DFT results

## AsH3 on clean Ta-terminated θ-TaN(0001), coverage 1.12 per nm², reacted: split into AsH (on Ta) and 2 × H (on Ta), 2 As-H bonds opened
r2SCAN+rVV10 results
remark: the surface is metastable, as it has a lower form
QTAIM net charge on the adsorbate's original atoms: -1.98 e
change in surface work function due to the adsorbate: -0.15 eV

## a-InGaO (In:Ga = 1:1), O atom (neighbours Ga at 1.86 Å (which has 5 O), In at 2.05 Å (5 O), In at 2.24 Å (6 O)), sample 3, generated by quenching, no defect introduced
DFT-r2SCAN results
remark: not checked against measurements; a learned potential made the glass
initial-state O 1s core-level binding energy shift relative to the O average in the defect-free film: -0.19 eV

## gaseous Mo(NtBu)2Me, name: bis(tert-butylimido)(methyl)molybdenum
binary-encounter-Bethe (BEB) theory on Hartree-Fock orbitals with an ωB97M-V threshold results
remark: not checked against measurements; Hartree-Fock's electronic state may differ from DFT's
total electron-impact ionization cross section at 8 eV: 0.153 Å²
total electron-impact ionization cross section at 10 eV: 0.534 Å²
total electron-impact ionization cross section at 12 eV: 1.38 Å²
total electron-impact ionization cross section at 15 eV: 3.94 Å²
total electron-impact ionization cross section at 20 eV: 11.0 Å²
total electron-impact ionization cross section at 30 eV: 21.4 Å²

## ferroelectric orthorhombic hafnium oxide, point defect C_O, lattice site of multiplicity 4 and Wyckoff letter a, bonded to 4 Hf and 3 O, bond lengths averaging 2.33 Å
DD-RSH-CAM results
remark: this charge state isn't settled
shortest C–O separation, defect charge +6: 1.35 Å
C displacement from the ideal lattice site, charge state +6: 1.87 Å
shortest C–O separation, defect charge +4: 1.39 Å
C displacement from the ideal lattice site, charge state +4: 1.43 Å
shortest C–O separation, defect charge +3: 1.38 Å
C displacement from the ideal lattice site, charge state +3: 1.55 Å

## heavily doped β-Ga2O3 (C2/m) in which Sc occupies 1.67% of the Ga positions (N_Sc = 6.3×10²⁰ cm⁻³), periodic neutral impurity centers, 6 O in the first coordination shell, pristine r2SCAN lattice vectors, non-SOC calculation
TASK on r2SCAN geometries results
remark: not checked against measurements
center of gravity of the scandium d level in the conduction band referenced to the valence band maximum: 6.57 eV
E_bottom(Sc d level in CB) − EV: 6.34 eV
upper edge of the scandium d resonance in the conduction band with respect to the valence-band maximum: 6.93 eV
proportion of states occupied in the conduction-band Sc d level: 0.0 %
Sc contribution to the Sc d-derived level in the conduction band: 69 %

## gas-phase dissociative electron attachment e⁻ + SiH3(nBu) → SiH3 + nBu⁻
r2SCAN-D4//ωB97X-D3(BJ) results
remark: not checked against measurements
thermodynamic threshold (T = 0 K): 3.46 eV

## Ge(100)-(2×1) with 0.5 ML SH and 0.5 ML H, one of each per dimer, every SH on the same side of the dimer row, reaction S-H* + HfCl4 → S-HfCl3* + HCl (first ligand exchange), periodic surface cell, 1.28 nm²
HSE06-D3(BJ)//r2SCAN+rVV10 results
remark: not checked against measurements
ΔE_ads before reaction (negative if bound): -1.10 eV
energy of the separated products relative to the separated reactants: -0.06 eV
best-site reaction energy including product desorption, from separated reactants to separated products (best of the sites found): -0.18 eV
reaction energy from separated reactants to adsorbed products, before desorption: -0.30 eV
desorption energy E_des (gaseous product): 0.24 eV

## 4H-silicon carbide (P63mc), Si_C–H_i center, 4H polytype, charge +1, on the C site with 4 Si at 1.89 Å, atom: C with 4 Si at 1.85 to 1.90 Å, 3.1 Å from the defect
PBEsol ΔSCF on r2SCAN geometries results
remark: such values missed their lab check
ΔEB(C 1s) relative to the same site in the perfect lattice: 0.41 eV
C 1s XPS chemical shift vs. the mean of all carbon sites in the defect-free crystal: 0.43 eV

## P in place of one Mo atom in the top plane of the Mo(110) surface
BEEF-vdW on rescaled rev-vdW-DF2 geometries results
remark: the same calculation in rev-vdW-DF2 missed its lab check on pure metals
substitution energy of P for Mo (P referenced to gas-phase PH3 minus 3/2 H2, Mo to solid Mo): -1.89 eV
impurity segregation energy, E(this site) − E(same site type 4.4 Å deep): -1.84 eV

## an O vacancy near the interface of SiO2 on Si0.5Ge0.5(001) strained to Si, 2.1 Å into the amorphous SiO2 from interface 2, at a site bonded to 2 Si, Fermi level at the VBM of Si0.5Ge0.5, against O2 molecules
DFT-HSE06 results
remark: one site in one model; not checked against measurements
formation energy of the defect with charge q = 0: 5.99 eV

## SiF3–OSiF3 + H3O⁺(aq) (Si–O acid hydrolysis, SiO2 cluster model), associative attack at 1 molar etchant, with 3 more water molecules included explicitly
ωB97M-V/SMD//B3LYP-D4 results
remark: this method missed its lab check; the vibrations don't confirm a saddle; probably too high, as the hydronium must stay beside the bond
relative Gibbs energy of TS1 (Si-O bond forming and H transfer, 25 °C, separated reactants taken as zero): 54.3 kJ/mol

## bare TiN(100), surface Ti atom (bonded to 5 N, and to N of the adsorbate; level with the adsorbate-free surface's top heavy atom; one of 3 alike) beside adsorbed atomic N, coverage 0.86 per nm²
RPBE ΔSCF on r2SCAN+rVV10 geometries results
remark: its lab check passed, but had no case like this; its calibration, in a metal, may not carry over; a bond of the surface opens
Ti 2p3/2 binding energy (referenced to the Fermi level, calibrated to one measured line): 454.89 eV

## an O vacancy with added Cl near the interface of amorphous Al2O3 on bixbyite In2O3(001), 2.4 Å into the bixbyite In2O3 from interface 1
HISS results
remark: one site in one model; not checked against measurements
energy of the passivation reaction (products minus reactants), with the atomic chemical potential set by Cl2 molecules and EF at the centre of the gap of bixbyite In2O3: -0.15 eV
passivation reaction energy (negative if exothermic) from HCl, releasing 1/2 H2 (Fermi level at mid-gap of bixbyite In2O3): 0.87 eV

## methyl-functionalized amorphous SiO2 (model of SiOCH) with 2.8 Si-CH3/nm² and 1.4 OH/nm², reaction [C2H3O2]* + Ru(acac)3 → acac* + [C2H3O2]Ru(acac)2 (Ru(acac)3 = tris(acetylacetonato)ruthenium) at a full inhibitor layer of acetic acid (bound by AcOH + OH* → C2H3O2* + H2O; 0.7 per nm²), simulation cell cross-section 1.45 nm²
HSE06-D3(BJ)//r2SCAN+rVV10 results
remark: not checked against measurements; one patch of a glass that a learned potential made; the by-product is still bonded; the slab may have a lower form
energy change on going from the separated reactants to an intermediate that retains the by-product: 0.42 eV

## HfCuSiAs (P4/nmm), r2SCAN structure
r2SCAN + spin-orbit coupling results
resistivity–mean free path product for transport along a, constant-λ approximation: 23.4 ×10⁻¹⁶ Ω m²
(ρ₀λ)_c, constant mean free path: 73.9 ×10⁻¹⁶ Ω m²
ρλ product (constant mean free path, from the direction-averaged conductivity): 30.3 ×10⁻¹⁶ Ω m²

## the reaction CH2* → CH* + H* on Si-terminated TiSi(210) (axes b < c < a)
harmonic transition-state theory on r2SCAN+rVV10//rev-vdW-DF2 results
remark: the same calculation in rev-vdW-DF2 missed its lab check on barriers
log10 k_fwd (s⁻¹) at 200 °C: 3.4
log10 k_fwd (s⁻¹) at 300 °C: 5.1
log10 k_fwd (s⁻¹) at 400 °C: 6.4
300 °C reverse rate constant per site at unit coverages, log10(k/s⁻¹): 6.9

## (Bi, H) co-doped anatase TiO2 (1 Bi_Ti + 1 H_i in 8 f.u.), most stable of the configurations tested, unstressed, P1 space group, axes in the ideal anatase setting with a ≤ b
DFT-PBEsol results
remark: not checked against measurements
unit cell parameter a: 3.760 Å
lattice constant b: 3.769 Å
unit cell parameter c: 10.327 Å
unit-cell volume per formula unit (V/Z): 36.58 Å^3
largest departure of a unit-cell angle from 90°: 0.9 degrees

## clean ruthenium (0001) surface, reaction [C4H9S]* + Ru(EtCp)(NC4H4) → EtCp* + [C4H9S]Ru(NC4H4) (Ru(EtCp)(NC4H4) = (ethylcyclopentadienyl)(pyrrolyl)ruthenium) at a full inhibitor layer of butanethiol (bound by BuSH → C4H9S* + ½ H2; 5.7 per nm²), less one molecule per cell,, 1.57 nm² periodic slab, gas held at 10 Pa
transition-state theory on r2SCAN+rVV10 results
remark: not checked against measurements; an inhibitor lifts off the surface, over an unknown barrier; from a constrained structure, not a true saddle; includes a rearrangement of the surface; the final products' energy is unknown; the top may be a constrained point on the way into the layer; with estimated vibrations
log10 of the net turnover frequency in s⁻¹ at 150 °C, neglecting competing reactions: -31.5
log10 of the net turnover frequency in s⁻¹ at 250 °C, neglecting competing reactions: -25.7
log10 of the net turnover frequency in s⁻¹ at 350 °C, neglecting competing reactions: -21.7

## interfacial B in the Mo(110)/Ta-TaN(0001) coincidence interface (Ta-terminated TaN, WC structure type), one impurity atom per 1.05 nm², near-coincidence match of 15:14 surface cells, in-plane rotation 0.4°, misfit accommodated by straining TaN 1.4% and -0.7%
DFT-PBEsol results
remark: not checked against measurements; an idealized interface, with no sites tried inside the TaN
E_seg at the most stable segregation site, relative to an interstitial site in bulk Mo (negative if bound): -1.89 eV

## amorphous InGaZnO4 generated with a cooling rate of 270 K/ps, Ga atom (bonded to 4 O; 2.46 Å from the defect) at interstitial H (charge -1; as a hydroxyl; nearest metals Ga at 2.5 Å, In at 2.7 Å, Zn at 3.0 Å, In at 3.4 Å and In at 3.5 Å)
LAK on r2SCAN geometries results
remark: such values missed their lab check; a learned potential made the glass; it may ionize in a larger cell; metals trap two of the electrons, and in HSE06 such forms are almost never as stable as charge +1
⁷¹Ga NMR quadrupolar coupling parameter C_Q: -15.2 MHz

## single Sr adatom on free-standing monolayer h-BN containing a B monovacancy with its 3 edge atoms substituted by O
RPBE on r2SCAN+rVV10 geometries results
remark: the same calculation in r2SCAN+rVV10 missed its lab check
adsorption energy at the most stable site, relative to the isolated atom (positive = bound): -0.04 eV
transition-state energy for penetration relative to the free atom: 3.63 eV
most favorable site energy, adatom on the perfect sheet as reference: -0.09 eV
transition-state energy for passing through the sheet, relative to an adatom on the pristine sheet: 3.50 eV

## clean tungsten (110) surface, inhibitor layer of acetone (bound by acetone → C3H5O* + ½ H2), simulation cell cross-section 1.48 nm²
r2SCAN+rVV10 results
remark: this method missed its lab check on layers' densities and losses
reaction energy per additional molecule on increasing the coverage from 4.7 to 5.4 nm⁻²: 0.14 eV

## gallium arsenide (GaAs) (F-43m), substitutional Be on the Ga site at the As-core 30° Shockley partial, Burgers vector 1/6⟨112⟩, line along ⟨110⟩, glide plane (111), core structure: glide set, with its core atoms paired along the line, one defect per 16.0 Å of line
DFT-r2SCAN results
remark: this method missed its lab check in Si; includes the potential of a charged line, which depends on the cell
dislocation binding energy of the defect with charge -1, positive if attractive: 0.24 eV

## Rh(211) with adsorbed CCHCH2CCCH2CHC
rev-vdW-DF2 results
minimum adsorbate–surface C–Rh distance: 1.99 Å
largest C-C bond length inside the adsorbate: 1.55 Å

## AlB2-type zirconium diboride, after r2SCAN structural relaxation
r2SCAN + Boltzmann transport with a constant mean free path results
remark: not checked against measurements
[ρ(B) − ρ(0)]/ρ(0) (orbital, B ⊥ J, mean of three axes, Bλ = 100 T nm): 1.9 %
[ρ(B) − ρ(0)]/ρ(0) (orbital, B ⊥ J, mean of three axes, Bλ = 1000 T nm): 78 %
longitudinal orbital MR ratio [ρ(B) − ρ(0)]/ρ(0) at Bℓ = 100 T nm, three-axis mean: 1.6 %
longitudinal orbital MR ratio [ρ(B) − ρ(0)]/ρ(0) at Bℓ = 1000 T nm, three-axis mean: 43 %

## antipolar orthorhombic (Pbca) HfO2 with Ce on 6.25% of the cation sites, with the dopants filling adjacent cation planes in turn, normal to the polar phase's c axis, Hf30Ce2O64 cell at its equilibrium lattice parameters
HSE06 on r2SCAN+rVV10 geometries results
remark: not checked against measurements
energy above the polar orthorhombic phase (Pca2_1): -10.1 meV per formula unit

## RuO4/fluorinated w-ZnO(10-10) (11.9 F nm⁻²), adsorbed without dissociation, 0.75/nm²
r2SCAN+rVV10 results
remark: not checked against measurements; the surface is metastable, as it has a lower form
adsorption energy, negative when adsorption is favourable: -0.73 eV

## gas-phase dissociation Al(NMe2)3⁻ → Al(NMe2)2 + NMe2⁻
ωB97M-V//ωB97X-D3(BJ) results
remark: not checked against measurements; the ion is at best metastable
E_diss at 0 K: 3.27 eV

## an adlayer of SiH on Ni/Si-terminated NiSi(010) (axes b < a < c), 1.16 nm² cell
RPBE//rev-vdW-DF2 results
remark: not checked against measurements
average formation energy per adsorbed species at 0.9 per square nanometre, relative to SiH4 and H2 in the gas phase: -0.57 eV
average formation energy per adsorbed species at 6.9 per square nanometre, relative to SiH4 and H2 in the gas phase: -0.65 eV
average formation energy per adsorbed species at 13.9 per square nanometre, relative to SiH4 and H2 in the gas phase: -0.05 eV

## the gas-phase dissociation Al(iPr)3⁻ → Al(iPr)2 + iPr⁻
ωB97M-V//ωB97X-D3(BJ) results
remark: not checked against measurements
E_diss at 0 K: 3.51 eV

## InSe monolayer supported on a polar α-In2Se3-like Al2Te3 monolayer, 1×1 on 1×1 unit cells, polar layer strained to match, value with its dipole toward InSe minus value with it pointing away
r2SCAN+rVV10 results
remark: not checked against measurements; rough, as the gap is nearly or fully closed
energy change per unit area: 0.51 meV/Å^2
change in electrostatic potential difference (top vacuum minus bottom vacuum): 2.867 V
change in conduction band offset (InSe CBM minus polar-layer CBM): -1.429 eV
change in the average electrostatic potential at the InSe atoms relative to that at the polar-layer atoms: 1.408 V

## amorphous Al2O3 with 7.2 OH/nm², reaction [C2H3O2]* + MoO2Cl2 → Cl* + [C2H3O2]MoO2Cl* at a full inhibitor layer of acetic acid (bound by AcOH + OH* → C2H3O2* + H2O; 5.4 per nm²), 1.11 nm² periodic slab, gas held at 10 Pa
transition-state theory on r2SCAN+rVV10 results
remark: not checked against measurements; from a constrained structure, not a true saddle; in the adsorbed product the ligand only bridges to the surface; one patch of a glass that a learned potential made; other bonds change too; the constraint may raise the top; the product can fall back, so it assumes a further step that takes 1 s; the reference layer relaxed to a lower form; the slab has a lower form; the top lies beyond the product, and no barrier on the way was located; with estimated vibrations
log10 of the net turnover frequency in s⁻¹ at 250 °C, neglecting competing reactions: -12.1
log10 of the net turnover frequency in s⁻¹ at 400 °C, neglecting competing reactions: -12.5
log10 of the net turnover frequency in s⁻¹ at 550 °C, neglecting competing reactions: -12.7